{"formula": "SrAg2Ge2", "sg": "I4/mmm", "xc": "MS2", "electronic density of states near the Fermi level (within about 0.4 eV) [states/eV per atom]": 0.321}
{"formula": "MoCrAl", "sg": "I4mm, No. 107", "xc": "PW91", "remark": "doubtful", "electronic density of states near the Fermi level (within about 0.2 eV) [states/eV per atom]": 0.895, "mean carrier speed at the Fermi energy [10⁵ m/s]": 2.777}
{"formula": "SrCaC2O6", "sg": "Pmc2_1, No. 26", "case": "neutral Ca monovacancy (VCa), 40-atom supercell, elemental reference states", "xc": "r²SCAN+rVV10", "remark": "doubtful: it includes the strain energy of another functional's geometry", "formation energy [eV]": 10.26}
{"formula": "NiIn2", "sg": "I4/mcm", "xc": "DFT-PBEsol", "formation energy [eV/atom]": -0.15}
{"formula": "B4PN3", "case": "atomically thin sheet", "xc": "DFT-HSE06", "E_vac − E_VBM [eV]": 5.70}
{"formula": "Y2Sc2InN5", "sg": "I4/mmm, No. 139", "xc": "DFT-PBE", "lattice parameter along the a axis [Å]": 3.346, "c-axis lattice parameter [Å]": 23.63}
{"formula": "Mo2AsP", "sg": "Pmn2_1, No. 31", "xc": "DFT-PBE", "electronic density of states near the Fermi level (within about 0.2 eV) [states/eV per atom]": 0.565, "Voigt–Reuss–Hill shear modulus [GPa]": 97.34, "polycrystalline Young's modulus (Hill) [GPa]": 248.0, "ν_VRH": 0.274, "polycrystalline longitudinal elastic wave velocity v_l [km/s]": 6.266, "transverse sound velocity v_t of the polycrystalline aggregate [km/s]": 3.497}
{"formula": "TiCrB", "sg": "P-62m", "xc": "r²SCAN+rVV10", "electronic density of states near the Fermi level (within about 0.4 eV) [states/eV per atom]": 0.590, "spin polarization ratio near the Fermi energy [%]": -3.84, "highest spin moment of any atom [μB]": 1.742}
{"formula": "monoclinic WP2", "case": "neutral W monovacancy (VW), in the phosphorus-rich limit, using a cell of 36 atoms", "xc": "rSCAN", "remark": "doubtful: it includes the strain energy of another functional's geometry", "formation energy [eV]": 1.65}
{"formula": "Ga2PAs", "sg": "P3m1, No. 156", "case": "neutral native As interstitial (As_i), simulation box of 36 atoms", "xc": "PBE+D3(BJ)", "remark": "doubtful", "net magnetic moment of the simulation cell (spin only) [μB]": 0.487, "highest spin moment of any atom [μB]": 0.073}
{"formula": "HfNbCN", "sg": "R3m", "xc": "MACE-MPA-0 (machine-learned potential)", "cell volume per atom [Å3/atom]": 11.5}
{"formula": "W2Se3Te", "sg": "C2/m, No. 12", "case": "atomically thin sheet, 2L", "xc": "LAK", "electron band mass [m_0]": 0.66}